Calculated properties

DFT-r2SCAN gives Ba3Cu2Ga3 (space group No. 12) a maximum ρλ over the transport axes of 37.5 ×10⁻¹⁶ Ω m².

DFT-r2SCAN gives In6LaMg (space group No. 123) a real part of the relative permittivity at 633 nm of -27 and an imaginary permittivity ε″ at 633 nm of 19.

DFT-r2SCAN predicts that Mg3Ag7Zn2 (space group I4/mmm) has a heat of formation of -0.12 eV per atom.

r2SCAN+rVV10 gives CaH4I2O10·4H2O (space group No. 15) an electron effective mass along a direction 17° from [100] of 0.78 m₀, an electron effective mass along a direction 17° from the reciprocal axis c* of 0.94 m₀ and a conduction-band effective mass along b of 1.0 m₀.

DFT-r2SCAN gives Al4Mg (space group No. 71) an atomic volume of 17.1 Å^3/atom.

DFT-r2SCAN gives In2IrY5 (space group No. 62) an atomic volume of 27.3 Å^3/atom.

DFT-r2SCAN gives SrTaTeO6 (space group P-31c) an absolute value of the nuclear quadrupole coupling constant of oxygen of 4.81 MHz and a highest O NQR frequency of 1.43 MHz.

r2SCAN+rVV10 predicts that EuK4P2S8 (space group No. 72) has a potassium 3p occupation number per atom of 6.0, a centroid of the occupied K 3p PDOS (E_VBM = 0) of -15.48 eV, a europium 5d occupation number per atom of 1.3, a europium 4f occupation number per atom of 7.0, a centroid of the occupied Eu 4f PDOS (E_VBM = 0) of -0.09 eV and a phosphorus 3p occupation number per atom of 2.8.

DFT-r2SCAN predicts that La2CoN2 (space group I4/mmm) has a lanthanum electric field gradient (Vzz) of 15.9 ×10²¹ V/m², a ηQ(La) of 0.09, an absolute value of the nuclear quadrupole coupling constant of lanthanum of 79.1 MHz, a highest La NQR frequency of 16.9 MHz, a cobalt electric field gradient (Vzz) of 2.00 ×10²¹ V/m² and a ηQ(Co) of 0.22.

r2SCAN+U gives AgF5Fe (space group No. 15) a K/G of 1.40, a longitudinal acoustic velocity of 3.67 km s⁻¹, a shear sound velocity of 2.22 km s⁻¹, a mean sound velocity vm of 2.45 km s⁻¹, a Debye temperature of 302 K and a theoretical minimum κL of 0.77 W m⁻¹ K⁻¹.

DFT-r2SCAN gives Ga9In3Sn2 (space group No. 71) a Fermi-level density of states of 0.37 per eV per atom.

DFT-r2SCAN predicts that NaAmTiO4 (space group P21/m) has an atomic volume of 12.8 Å^3/atom.

DFT-r2SCAN predicts that Ca2NiSr (space group No. 12) has a modulus of elasticity in shear of 10.8 GPa, a Young's modulus E of 27.7 GPa, a Poisson's ratio of 0.28, a density ρ of 2.77 g cm⁻³, an inverse volume compressibility of 20.2 GPa and an elastic anisotropy index Aᵁ of 0.57.

DFT-r2SCAN gives AuCs3F6 (space group No. 128) a me* of 1.90 m₀.

DFT-r2SCAN gives NiS5Y7 (space group No. 63) a Drude plasma energy ħΩ_p of 2.70 eV, a root-mean-square Fermi velocity of 3.63 ×10⁵ m/s, a ρ0λ product of 26.7 ×10⁻¹⁶ Ω m², an ωp,min of 2.10 eV, an ωp,max of 3.31 eV and a resistivity scaling figure of merit ρλ for the best axis of 18.9 ×10⁻¹⁶ Ω m².

r2SCAN+U predicts that F6MoRbSr (space group No. 74) has an electron effective mass me* along the a direction of 0.60 m₀, a me*[001] of 2.8 m₀ and a conduction-band effective mass along b of 4.5 m₀.